According to r²SCAN+rVV10, rocksalt GdTe has a vibrational Helmholtz free energy at 50 K of 17 meV/atom, a vibrational Helmholtz free energy at 100 K of 9 meV/atom, a vibrational Helmholtz free energy at 200 K of -21 meV/atom, a vibrational Helmholtz free energy at 298 K of -63 meV/atom, a vibrational Helmholtz free energy at 600 K of -238 meV/atom and a vibrational Helmholtz free energy at 1000 K of -529 meV/atom.
At the r²SCAN level, ZrS2 [P2_1/m, no. 11] shows a vibrational Helmholtz free energy at 50 K of 42 meV/atom, a vibrational Helmholtz free energy at 100 K of 40 meV/atom, a vibrational Helmholtz free energy at 200 K of 26 meV/atom, a vibrational Helmholtz free energy at 298 K of 3 meV/atom, a vibrational Helmholtz free energy at 600 K of -108 meV/atom and a vibrational Helmholtz free energy at 1000 K of -315 meV/atom.
At the r²SCAN level, LaCrOS2 [Pnma] shows a vibrational Helmholtz free energy at 50 K of 47 meV/atom, a vibrational Helmholtz free energy at 100 K of 45 meV/atom, a vibrational Helmholtz free energy at 200 K of 33 meV/atom, a vibrational Helmholtz free energy at 298 K of 11 meV/atom, a vibrational Helmholtz free energy at 600 K of -95 meV/atom and a vibrational Helmholtz free energy at 1000 K of -293 meV/atom.
According to r²SCAN, MnCuSb [F-43m, no. 216] has a vibrational Helmholtz free energy at 50 K of 25 meV/atom, a vibrational Helmholtz free energy at 100 K of 20 meV/atom, a vibrational Helmholtz free energy at 200 K of -2 meV/atom, a vibrational Helmholtz free energy at 298 K of -35 meV/atom, a vibrational Helmholtz free energy at 600 K of -182 meV/atom and a vibrational Helmholtz free energy at 1000 K of -436 meV/atom.
According to r²SCAN, Na2Ho2B2TeO10 [P2_1/c, no. 14] has a vibrational Helmholtz free energy at 50 K of 82 meV/atom, a vibrational Helmholtz free energy at 100 K of 80 meV/atom, a vibrational Helmholtz free energy at 200 K of 72 meV/atom, a vibrational Helmholtz free energy at 298 K of 56 meV/atom, a vibrational Helmholtz free energy at 600 K of -25 meV/atom and a vibrational Helmholtz free energy at 1000 K of -186 meV/atom.
At the r²SCAN+U level, Ni3Se4O10Cl2 [C2/m, no. 12] shows a vibrational Helmholtz free energy at 50 K of 61 meV/atom, a vibrational Helmholtz free energy at 100 K of 59 meV/atom, a vibrational Helmholtz free energy at 200 K of 47 meV/atom, a vibrational Helmholtz free energy at 298 K of 27 meV/atom, a vibrational Helmholtz free energy at 600 K of -72 meV/atom and a vibrational Helmholtz free energy at 1000 K of -258 meV/atom.
At the r²SCAN+rVV10 level, CaGaAlSe4 [P4/nbm, no. 125] shows a vibrational Helmholtz free energy at 50 K of 31 meV/atom, a vibrational Helmholtz free energy at 100 K of 27 meV/atom, a vibrational Helmholtz free energy at 200 K of 6 meV/atom, a vibrational Helmholtz free energy at 298 K of -25 meV/atom, a vibrational Helmholtz free energy at 600 K of -163 meV/atom and a vibrational Helmholtz free energy at 1000 K of -405 meV/atom.
At the r²SCAN level, Hf2Ni [I4/mcm, no. 140] shows a vibrational Helmholtz free energy at 50 K of 22 meV/atom, a vibrational Helmholtz free energy at 100 K of 17 meV/atom, a vibrational Helmholtz free energy at 200 K of -8 meV/atom, a vibrational Helmholtz free energy at 298 K of -44 meV/atom, a vibrational Helmholtz free energy at 600 K of -199 meV/atom and a vibrational Helmholtz free energy at 1000 K of -464 meV/atom.
At the r²SCAN level, Er2Ru2O7 pyrochlore shows a vibrational Helmholtz free energy at 50 K of 65 meV/atom, a vibrational Helmholtz free energy at 100 K of 64 meV/atom, a vibrational Helmholtz free energy at 200 K of 54 meV/atom, a vibrational Helmholtz free energy at 298 K of 37 meV/atom, a vibrational Helmholtz free energy at 600 K of -50 meV/atom and a vibrational Helmholtz free energy at 1000 K of -222 meV/atom.
At the r²SCAN+rVV10 level, ordered PtSe0.5S1.5 [C2/m, no. 12] shows a vibrational Helmholtz free energy at 50 K of 42 meV/atom, a vibrational Helmholtz free energy at 100 K of 40 meV/atom, a vibrational Helmholtz free energy at 200 K of 26 meV/atom, a vibrational Helmholtz free energy at 298 K of 2 meV/atom, a vibrational Helmholtz free energy at 600 K of -110 meV/atom and a vibrational Helmholtz free energy at 1000 K of -319 meV/atom.
At the r²SCAN level, CaAs2O6 [P6_3/mcm, no. 193] shows a vibrational Helmholtz free energy at 50 K of 81 meV/atom, a vibrational Helmholtz free energy at 100 K of 80 meV/atom, a vibrational Helmholtz free energy at 200 K of 74 meV/atom, a vibrational Helmholtz free energy at 298 K of 62 meV/atom, a vibrational Helmholtz free energy at 600 K of -8 meV/atom and a vibrational Helmholtz free energy at 1000 K of -155 meV/atom.
According to r²SCAN+rVV10, CsYHgSe3 [Cmcm, no. 63] has a vibrational Helmholtz free energy at 50 K of 18 meV/atom, a vibrational Helmholtz free energy at 100 K of 10 meV/atom, a vibrational Helmholtz free energy at 200 K of -20 meV/atom, a vibrational Helmholtz free energy at 298 K of -61 meV/atom, a vibrational Helmholtz free energy at 600 K of -234 meV/atom and a vibrational Helmholtz free energy at 1000 K of -522 meV/atom.